First-principles data

compound & space group & functional & ρ [g/cc] & formation energy with respect to competing phases [meV per atom] & cohesion energy [eV/atom] & density of states at the Fermi level [per eV per atom] \\
\hline
Pt$_{4}$Si & P4/nmm, no. 129 & r²SCAN & 17.45 & 4 & 5.96 & 0.45 \\